Computed values

At the LDA level, Y<sub>7</sub>Co<sub>2</sub>Te<sub>2</sub> [Imm2] shows a calculated VBM–CBM gap of 0.00 eV.
At the PBEsol+DMFT level, D03-ordered Fe<sub>3</sub>Al shows a largest paramagnetic-state d-shell local moment at long times of 2.295 μ_B and a max. instantaneous d moment of 2.597 μ_B.
At the PET-OMat-S+D3(BJ) (machine-learned potential) level, In<sub>5</sub>Ga<sub>3</sub>Se<sub>5</sub>S<sub>3</sub> [Cm] shows a Hill-averaged shear modulus G<sub>H</sub> of 15.52 GPa, a VRH Young's modulus of 39.57 GPa and an isotropic Poisson ratio (VRH) of 0.275.
According to PBE0, a neutral H vacancy (VH) (site 3 of 3) in LiH<sub>3</sub>NI [P2<sub>1</sub>] (cell size N<sub>atoms</sub> = 24) (remark: doubtful: differences from other cells or methods may come from unequal k-meshes, smearings or other settings) has a highest spin moment of any atom of 0.641 μ_B.
At the optPBE-vdW level, MnCo<sub>4</sub>Al<sub>5</sub> [P4/mmm] shows a net magnetic moment μ of 0.17 Bohr magnetons per atom.
According to HSE06, the (100) facet of BaCuBiAs [P4/nmm] (thickness t = 10.9 Å) has a calculated VBM–CBM gap of 0.00 eV.
According to BEEF-vdW, the (100) facet of YPd<sub>5</sub>Al<sub>2</sub> [I4/mmm] (thickness t = 6.1 Å) (remark: doubtful: it includes the strain energy of another functional's geometry) has a surface energy of 1.46 J/m².
According to SevenNet-l3i5 (machine-learned potential), BaRu<sub>2</sub>O<sub>6</sub> [Pbam] has a lowest zone-center optical phonon frequency (negative if imaginary) of 55.18 1/cm.